Calculated properties

r2SCAN+rVV10//rev-vdW-DF2 predicts that H scission step SiH$_{2}$OC(CH$_{3}$)(CHC(CH$_{3}$)(O))* → SiHOC(CH$_{3}$)(CHC(CH$_{3}$)(O))* + H* on the (0001) facet of Ru (remark: the same calculation in rev-vdW-DF2 missed its lab check) has an activation energy (E$_{a}$) relative to the adsorbed reactant state of 0.09 eV.